DFT results

Compound	Space group	System	Functional	Remark	Result
orthorhombic Cu2GeSe3	-	crystal structure from r2SCAN, cell edges a, c, b in order of increasing length	r2SCAN + SOC + Boltzmann transport with a constant relaxation time	the same calculation in r2SCAN missed its lab check on Hall coefficients for a constant mean free path; it has a gap, or nearly one, in some functional, so may be no metal; a component's sign depends on the scattering that is assumed; so anisotropic that a polycrystal's value can lie far from the mean	ordinary weak-field Hall coefficient at 295 K (negative if electron-like) (field along a) -128 ×10⁻¹⁰ m³/C; ordinary weak-field Hall coefficient at 295 K (negative if electron-like) (field along b) -39.6 ×10⁻¹⁰ m³/C; ordinary weak-field Hall coefficient at 295 K (negative if electron-like) (field along c) -148 ×10⁻¹⁰ m³/C; ordinary weak-field Hall coefficient at 295 K (negative if electron-like) (averaged over directions) -105 ×10⁻¹⁰ m³/C
bare copper(111)	-	reaction [C8H17S]* + HfCp(NMe2)3 → NMe2* + [C8H17S]Hf(C5H5)(NMe2)2 (HfCp(NMe2)3 = (cyclopentadienyl)tris(dimethylamido)hafnium) at a full inhibitor layer of 1-octanethiol (bound by OctSH → C8H17S* + ½ H2; 6.1 per nm²), in-plane cell area 1.48 nm², pressure of the gas 10 Pa	transition-state theory on rev-vdW-DF2//r2SCAN+rVV10	not checked against measurements; a surface atom is drawn up, over an unknown barrier; an inhibitor lifts off the surface, over an unknown barrier; from a constrained structure, not a true saddle; the final products' energy is unknown; with estimated vibrations	log10 of the net rate per site in s⁻¹, ignoring competing reactions (150 °C) -51.8; log10 of the net rate per site in s⁻¹, ignoring competing reactions (250 °C) -42.4; log10 of the net rate per site in s⁻¹, ignoring competing reactions (350 °C) -36.0
Si	Fd-3m	ordered alloy with Se substituting for 1 of 16 Si atoms, Si15Se (F-43m), uncharged cell	DFT-PBEsol	-	mean lattice constant a (of the host's cell) 5.456 Å
product complex of the gas-phase ligand exchange Rh(hfac)(CO)2 + Al(CH3)3 → Rh(CH3)(CO)2 + Al(hfac)(CH3)2	-	singlet; hfac: hexafluoroacetylacetonate	PW6B95-D3(BJ)//ωB97X-D3(BJ)	not checked against measurements	enthalpy at 298 K relative to the separated reactants -158.6 kJ/mol
zinc-blende GaAs	F-43m	Br on As's site, charge +2, no free-carrier scattering, 1e20 defects/cm³	HSE06 (partly with r2SCAN force constants) + T-matrix and Boltzmann transport	the same calculation in r2SCAN missed its lab check on dopants that give free carriers; the defect's scattering is probably a little low	lattice thermal conductivity at 200 K 34.9 W/(m K); lattice thermal conductivity at 400 K 20.3 W/(m K); lattice thermal conductivity at 600 K 14.4 W/(m K)
vacancy-compensated Ca-doped wurtzite AlN (Ca on 6.25% of cation sites, vacancies on 2.08% of N sites)	-	unstressed single-domain crystal, disorder represented by a single Al45Ca3N47 quasirandom cell	DFT-PBEsol	not checked against measurements	piezoelectric constant e33 2.40 C/m²; piezoelectric constant e31 -0.32 C/m²; piezoelectric constant e15 -0.36 C/m²; piezoelectric constant e31,f of a clamped film -1.13 C/m²
amorphous SiO2 with 4.1 OH groups/nm²	-	Si atom (in Cl2HSi; bonded to H and 2 Cl, and to O of the surface) of the adsorbed product of the step O-H* + SiHCl3 → O-SiHCl2* + HCl, adsorption density 0.69 nm⁻²	r2SCAN on r2SCAN+rVV10 geometries	one small patch, and a learned potential made the glass; the surface is metastable, as it has a lower form; the product may have lower forms	Bader charge of Si (ground state) 2.92 e; Bader charge of Si (with the core hole, counting its charge) 2.52 e; adsorbate's gain of Bader electrons with the core hole (which overstates the charge transfer) 0.23
gaseous CH2FCF2	-	name: 1,1,2-trifluoroethyl radical	CCSD(T)//ωB97X-D3(BJ)	-	adiabatic ionization energy 8.33 eV
reaction Ru(C6H6)* + O* → Ru* + cyclo[CH(O)CHCHCHCHCH]* on Ru(0001)	-	-	harmonic transition-state theory on rev-vdW-DF2	this method missed its lab check on barriers; the saddle is only one stage's, and another may be higher; the barrier may be too low, as DFT didn't follow the whole path; DFT didn't follow the whole path	log10 of the forward rate constant in s⁻¹ (200 °C, per site at unit coverages) -12.3; log10 of the forward rate constant in s⁻¹ (300 °C, per site at unit coverages) -8.2; log10 of the forward rate constant in s⁻¹ (400 °C, per site at unit coverages) -5.4; log10 of the backward rate constant in s⁻¹ (300 °C, per site at unit coverages) 1.2
β-Si3N4	-	carbon–hydrogen defect pair (C_{Si}–H_{i}), charge +1, C1 symmetry, local vibrational mode: the 3rd highest of 5, shared by the defect's C and H	PBEsol at r2SCAN's lattice	-	harmonic wavenumber 1206 cm-1
alpha-As2Se3	-	bromine replacing selenium, occupying 4e with 2 As neighbours at an average 2.43 Å	DD-RSH-CAM	this method missed its lab check	highest stable charge 1 e; lowest stable charge -1 e
amorphous HfO2 with 6.7 OH/nm²	-	reaction O-H* + AlMe2(OiPr) → O-AlMe(OiPr)* + CH4 (AlMe2(OiPr) = isopropoxodimethylaluminium), 1.19 nm² supercell	r2SCAN+rVV10	this method missed its lab check on barriers; includes a rearrangement of the surface; one patch of a glass that a learned potential made	activation barrier (from the adsorbed state) 0.93 eV
oxidation by aqueous peracetic acid (PAA) of the Ge–Ge bond in germanium modeled as a Ge(GeH3)(OH)2–GeH3 cluster	-	1 M etchant, +3 explicit H2O, multi-step oxidation	B3LYP-D4/C-PCM	this method missed its lab check; ωB97M-V's barriers for Ge and SiGe are far above those from measured etch rates	Gibbs energy rise at 25 °C (between the two points that set ωB97M-V's barrier) 89.1 kJ/mol
bcc Ta	-	tantalum vacancy hopping, path: a nearest-neighbour hop	RPBE	-	migration barrier 0.71 eV
Cd-doped tetragonal (P42/nmc) ZrO2 with Cd on 3.12% of cation sites and compensating vacancies on 1.56% of O sites	-	σ = 0, single SQS configuration, Zr31CdO63	HSE06 on r2SCAN+rVV10 geometries	the same calculation in r2SCAN+rVV10 missed its lab check	energy relative to the polar Pca21 phase 22.4 meV per formula unit
GaN	P63mc	IDB* configuration of the (10-10) inversion domain boundary, in-plane biaxial strain of −2% (negative = compressive), periodic array with 31 Å spacing	HSE06 on r2SCAN geometries	not checked against measurements; a shift away from the gap comes only from the repetition	theoretical band gap narrowing -0.011 eV; valence band edge relative to the perfect crystal's -0.006 eV; conduction band edge relative to the perfect crystal's 0.005 eV
electron-induced dipolar dissociation of gaseous ReO3(NH2) into O⁻ and ReO2(NH2)⁺	-	-	PBE0-D3(BJ)//ωB97X-D3(BJ)	not checked against measurements	thermochemical threshold energy at 0 K 13.35 eV
loss of H⁻ from As2H4 on gas-phase electron attachment to leave neutral AsH2AsH	-	parent molecule: diarsane	PBE0-D3(BJ)//ωB97X-D3(BJ)	not checked against measurements	thermochemical threshold energy at 0 K 2.37 eV
(0001)-oriented α-Al2O3 with a hydroxylated surface, 15.3 bridge-bonded OH per nm²	-	reaction O-H* + O-ZnEt* → (O)2Zn* + C2H6 (later ligand exchange; following O-H* + ZnEt2 → O-ZnEt* + C2H6; the grafted Zn is bonded to one O and two OH of the surface), 1.37 nm² surface cell	transition-state theory on ωB97M-V//r2SCAN+rVV10	r2SCAN+rVV10 missed its lab check on barriers	log10 of the rate constant of crossing the barrier in s⁻¹ (100 °C) -5.9; log10 of the rate constant of crossing the barrier in s⁻¹ (200 °C) -2.0; log10 of the rate constant of crossing the barrier in s⁻¹ (300 °C) 0.6; log10 of the rate constant of crossing the barrier in s⁻¹ (400 °C) 2.4
bare Ir(111)	-	surface Ir atom (bonded to 9 Ir, and to Br of the adsorbate; 0.1 Å above the adsorbate-free surface's top heavy atom) beside intact adsorbed HBr, coverage 0.98 per nm²	PBEsol ΔSCF on r2SCAN+rVV10 geometries	at best metastable, as a reacted form is lower	core-level Ir 4f7/2 binding energy (from the Fermi level, calibrated to one measured line) 60.54 eV; core-level Ir 4f7/2 binding-energy shift (relative to the substrate's own line) -0.27 eV
monoclinic HfO2(001) slab supported on non-crystalline SiO2	-	Hf atom (bonded to 7 O at 2.04 to 2.26 Å; 6.3 Å into the monoclinic HfO2 from the interface) in a stack	r2SCAN ΔSCF on HSE06 geometries	atoms' shifts narrowly missed their lab check; one small model of the interface; the frozen core made Hf's shifts 21% too large in test molecules	core-level Hf 4f binding-energy shift (relative to the mean line inside the monoclinic HfO2) 0.00 eV
La3Sn4	Cmcm	structure optimized with r2SCAN, axes chosen so that c > b > a	PBEsol + Boltzmann transport with a constant relaxation time	the same calculation in r2SCAN missed its lab check on Hall coefficients for a constant mean free path	ordinary weak-field Hall coefficient at 295 K (negative if electron-like) (field along a) 10.7 ×10⁻¹⁰ m³/C; ordinary weak-field Hall coefficient at 295 K (negative if electron-like) (field along b) 14.5 ×10⁻¹⁰ m³/C; ordinary weak-field Hall coefficient at 295 K (negative if electron-like) (field along c) 17.5 ×10⁻¹⁰ m³/C; ordinary weak-field Hall coefficient at 295 K (negative if electron-like) (averaged over directions) 14.3 ×10⁻¹⁰ m³/C
amorphous oxide with a metal composition of In:Ga:Zn = 1:2:1	-	O atom (bonded to 2 In and 1 Ga at 1.83 to 2.27 Å), undefected host, quenched structure no. 3	LAK on r2SCAN geometries	such values missed their lab check; a learned potential made the glass	quadrupole coupling C_Q of ¹⁷O 3.70 MHz
amorphous In-Ga-Zn oxide (In:Ga:Zn = 3:1:2)	-	O atom (neighbours In at 2.05 Å (which has 6 O), In at 2.11 Å (5 O), In at 2.20 Å (6 O)), defect-free, quenched sample 3, 1 eV broadening, energy scale calibrated to ZnO's measured peak	LAK with a full core hole on r2SCAN geometries	such values missed their lab check; a learned potential made the glass	onset of the O K-edge absorption (where the cross-section reaches 0.25 Mb) 531.43 eV; centroid of the O K-edge absorption (over 528 to 548 eV) 538.25 eV; peak energy of the O K-edge absorption (1st of 3 peaks) 533.5 eV; peak energy of the O K-edge absorption (2nd of 3 peaks) 535.7 eV; peak energy of the O K-edge absorption (3rd of 3 peaks) 537.6 eV
aqueous cleavage of the Hf-O bond of Hf(OH)3-OY(OH)2(H2O) (a cluster model of doped or mixed HfO2) by HF with H3O⁺	-	explicit solvation by 3 extra waters, 1 molar etchant in preassociated form, bond from metal to entering group formed first	ωB97M-V/SMD//B3LYP-D4	this method missed its lab check; the metal has fewer neighbors than in many solids, so may react far more easily than its film; the metal may hold too few waters; ωB97M-V's barriers on metals are below measured ones; forms with a further bridge, which can be much lower, were left out	gas-phase electronic part of the Gibbs energy barrier at 25 °C 88.3 kJ/mol; continuum solvation part of the Gibbs energy barrier at 25 °C -29.6 kJ/mol; zero-point part of the Gibbs energy barrier at 25 °C -11.8 kJ/mol; thermal enthalpy part of the Gibbs energy barrier at 25 °C -3.6 kJ/mol; entropic (-TΔS) part of the Gibbs energy barrier at 25 °C 6.0 kJ/mol
wurtzite AlN with B on 8.33% of the cation sites, with the dopants filling adjacent basal planes in turn	-	stress-free, Al44B4N48 cell, single domain	DFT-r2SCAN	not checked against measurements	elastic constant C11 404 GPa; elastic constant C12 135 GPa; elastic constant C13 110 GPa; elastic constant C33 396 GPa; elastic constant C44 125 GPa
scandium-doped wurtzite GaN (41.7% of cation sites)	-	(0001) thin film under +2% biaxial strain, one quasirandom Ga28Sc20N48 supercell	DFT-r2SCAN	not checked against measurements	longitudinal sound speed along c at open circuit 6.61 km/s
ZnS	F-43m	γ-line for a rigid shift of 1/2[1-10] on the (111) plane, shuffle set, p = 10×10²⁰ cm⁻³	PBEsol on r2SCAN geometries	not checked against measurements	unstable stacking fault energy (relaxed only along the normal) 910 mJ/m²
clean monoclinic WO3(001)	-	ordered monolayer of the thiol C12H10S (R-SH → RS* + H*, R = biphenyl-4-yl, H* on a surface anion), packing density 1.84 molecules/nm², 1 per supercell	optB88-vdW on rev-vdW-DF2 geometries	not checked against measurements; protons moved, so the layer isn't quite the equation's product	reaction energy per molecule (from the uncoated surface and the gas, negative if favourable) -1.62 eV
gaseous tBu-dad⁻	-	doublet, anion of: 1,4-di-tert-butyl-1,4-diazabutadiene	ωB97X-D3(BJ)	-	zero-point energy 7.739 eV
amorphous oxide with a metal composition of In:Ga:Zn = 4:2:3	-	In atom (bonded to 5 O; 2.52 Å from the defect) at an O vacancy holding one H (charge +1; as H on metal; the missing O was bonded to 2 In and 2 Ga; nearest metals Ga at 1.8 Å, Ga at 2.1 Å, In at 2.5 Å, In at 2.5 Å and Zn at 3.2 Å)	DFT-r2SCAN	not checked against measurements; a learned potential made the glass; without the cell's charged background, about 0.2 eV higher per unit of positive charge; with the core hole its sign may differ	initial-state In 1s binding-energy shift (relative to its element's mean in the defect-free film) 0.27 eV; initial-state In 1s binding-energy shift (relative to the same atom without the defect) 0.20 eV
amorphous oxide with a metal composition of In:Ga:Zn = 3:1:1	-	O atom (bonded to 2 In and 1 Ga; 2.76 Å from the defect) at an O vacancy holding two H (charge 0; as two H on metals; the missing O was bonded to 3 In and 1 Ga; nearest metals Ga at 1.8 Å, In at 2.3 Å, In at 2.7 Å, In at 2.7 Å and In at 3.4 Å)	HSE06 on r2SCAN geometries	such values missed their lab check; a learned potential made the glass	quadrupole coupling C_Q of ¹⁷O 6.93 MHz